DFT results

With optB88-vdW//r²SCAN+rVV10, we obtain for the reaction aniline → NHPh* + H* (by N-H scission, opening one of the surface's Si-Si bonds) on Si(100)-(2×1), with one Cl on each dimer atom (1.18 nm² cell) (remark: r2SCAN+rVV10 missed its lab check on barriers) an energy barrier with respect to the adsorbed state of 1.52 eV and a saddle-point energy relative to the isolated reactants of 1.02 eV. With rev-vdW-DF2//r²SCAN+rVV10, we obtain for the etch step (*O)3SiCl + Cl2(g) → (*O)2SiCl2 + *OCl (Cl2 breaking the Si-O back bond) on (101) surface of α-cristobalite SiO2 with a single-silanol density of 4.9 nm⁻² (cell area 1.63 nm²) (remark: r2SCAN+rVV10 missed its lab check on barriers; a lower path may exist) a reaction barrier measured from the adsorbed initial state of 2.73 eV, a ΔETS vs. isolated reactants of 2.37 eV, a reverse activation barrier of 0.40 eV and an overall energy barrier (largest rise from any state to a later one) of 2.73 eV.